We ran r²SCAN ΔSCF on r²SCAN+rVV10 geometries on a Xe atom (no bond to the surface) of reacted XeF2 (split into Xe (with no bond to the surface) and 2 × F (on Zr)) on (-111)-oriented monoclinic ZrO2 after surface hydroxylation (4.5 × 10¹⁴ OH/cm² in bridging sites) (surface coverage 0.75 nm⁻²) (remark: not checked against measurements; other products may be lower) and found that its EB(Xe 3d5/2) − EB(Xe 3d5/2 of Xe bonded to 2 F in gas-phase XeF2) is -4.50 eV, its initial-state term of ΔEB(Xe 3d5/2) relative to Xe attached to 2 F in XeF2 gas is -3.64 eV and its screening contribution to the Xe 3d5/2 binding energy shift with respect to Xe bound to 2 F atoms in gaseous XeF2 is -0.86 eV.

When a Xe atom (bonded to Ru of the surface) of reacted XeF2 (split into Xe (on Ru) and 2 × F (on Ru)) on (2×2)-O/Ru(0001) (0.25 ML, hcp hollow) (surface coverage 0.99 nm⁻²) is calculated with RPBE ΔSCF on r²SCAN+rVV10 geometries (remark: not checked against measurements; other products may be lower), the shift in Xe 3d5/2 core ionisation energy (binding energy plus adsorbate-free surface work function) relative to xenon attached to 2 F in XeF2 gas is -4.45 eV.

We ran r²SCAN ΔSCF on r²SCAN+rVV10 geometries on a Xe atom (no bond to the surface) of reacted XeF2 (split into Xe (with no bond to the surface) and 2 × F (on Ge)) on bare Ge(100), with buckled dimers (p(2×2)) (coverage 0.78 per nm²) (remark: not checked against measurements; other products may be lower) and found that its EB(Xe 3d5/2) − EB(Xe 3d5/2 of Xe bonded to 2 F in gas-phase XeF2) is -4.45 eV, its initial-state term of ΔEB(Xe 3d5/2) relative to Xe attached to 2 F in XeF2 gas is -2.55 eV and its screening contribution to the Xe 3d5/2 binding energy shift with respect to Xe bound to 2 F atoms in gaseous XeF2 is -1.90 eV.

We ran r²SCAN ΔSCF on r²SCAN+rVV10 geometries on a Xe atom (bonded to Ir of the surface) of reacted XeF2 (split into Xe (on Ir) and 2 × F (on Ir)) on bare (111)-oriented iridium surface (surface coverage 0.98 nm⁻²) (remark: not checked against measurements; other products may be lower) and found that its shift in Xe 3d5/2 core ionisation energy (binding energy plus adsorbate-free surface work function) relative to xenon attached to 2 F in XeF2 gas is -4.98 eV, its initial-state Xe 3d5/2 binding energy shift (vs. Xe bound to 2 F in gaseous XeF2, work function of the adsorbate-free surface added) is -2.33 eV and its core-hole screening part of ΔEB(Xe 3d5/2) relative to Xe coordinated by 2 F in XeF2(g), with the adsorbate-free work function Φ added is -2.65 eV.

When a Xe atom (bonded to Ru of the surface) of reacted XeF2 (split into Xe (on Ru), F (on Al) and F (on Al and Ru)) on RuAl(110) (clean surface) (surface coverage 1.00 nm⁻²) is calculated with RPBE ΔSCF on r²SCAN+rVV10 geometries (remark: not checked against measurements; other products may be lower), the shift in Xe 3d5/2 core ionisation energy (binding energy plus adsorbate-free surface work function) relative to xenon attached to 2 F in XeF2 gas is -4.65 eV.

We ran HSE06 ΔSCF on r²SCAN+rVV10 geometries on a Xe atom (in FXe; bonded to F, and to C of the surface) of reacted XeF2 (split into CH3FXe (with CH3 from the slab, with no bond to the surface) and F (on Si)) on α-cristobalite SiO2(101) with 4.9 Si-CH3 per nm² (coverage 0.61 per nm²) (remark: not checked against measurements; other products may be lower) and found that its EB(Xe 3d5/2) − EB(Xe 3d5/2 of Xe bonded to 2 F in gas-phase XeF2) is -2.96 eV.

When a Xe atom (no bond to the surface) of reacted XeF2 (split into Xe (with no bond to the surface), F (on Si) and F (on Ge)) on Si0.5Ge0.5(100)-(2×1) with the dangling bond of every dimer atom saturated by one H (surface coverage 0.82 nm⁻²) is calculated with HSE06 ΔSCF on r²SCAN+rVV10 geometries (remark: not checked against measurements; one random arrangement of the alloy; other products may be lower), the EB(Xe 3d5/2) − EB(Xe 3d5/2 of Xe bonded to 2 F in gas-phase XeF2) is -4.79 eV.

When a Xe atom (no bond to the surface) of reacted XeF2 (split into Xe (with no bond to the surface) and 2 × F (on Al)) on NiAl(110) (clean surface) (surface coverage 1.08 nm⁻²) is calculated with r²SCAN ΔSCF on r²SCAN+rVV10 geometries (remark: not checked against measurements; other products may be lower; the hole is probably overscreened in this small cell), the shift in Xe 3d5/2 core ionisation energy (binding energy plus adsorbate-free surface work function) relative to xenon attached to 2 F in XeF2 gas is -4.49 eV and the core-hole screening part of ΔEB(Xe 3d5/2) relative to Xe coordinated by 2 F in XeF2(g), with the adsorbate-free work function Φ added is -1.45 eV.

When a Xe atom (no bond to the surface) of reacted XeF2 (split into Xe (with no bond to the surface) and 2 × F (on Si)) on dimerized Si(100) (2×1) fully covered by OH/H pairs, one per dimer, with the OH groups in line along one side of the row (surface coverage 0.85 nm⁻²) is calculated with r²SCAN ΔSCF on r²SCAN+rVV10 geometries (remark: not checked against measurements; other products may be lower), the EB(Xe 3d5/2) − EB(Xe 3d5/2 of Xe bonded to 2 F in gas-phase XeF2) is -4.75 eV, the initial-state term of ΔEB(Xe 3d5/2) relative to Xe attached to 2 F in XeF2 gas is -3.66 eV and the screening contribution to the Xe 3d5/2 binding energy shift with respect to Xe bound to 2 F atoms in gaseous XeF2 is -1.09 eV.

We ran r²SCAN ΔSCF on r²SCAN+rVV10 geometries on a Xe atom (no bond to the surface) of reacted XeF2 (split into Xe (with no bond to the surface) and 2 × F (on Cu)) on bare (111)-oriented copper surface (surface coverage 1.14 nm⁻²) (remark: not checked against measurements; other products may be lower) and found that its shift in Xe 3d5/2 core ionisation energy (binding energy plus adsorbate-free surface work function) relative to xenon attached to 2 F in XeF2 gas is -4.73 eV, its initial-state Xe 3d5/2 binding energy shift (vs. Xe bound to 2 F in gaseous XeF2, work function of the adsorbate-free surface added) is -2.65 eV and its core-hole screening part of ΔEB(Xe 3d5/2) relative to Xe coordinated by 2 F in XeF2(g), with the adsorbate-free work function Φ added is -2.08 eV.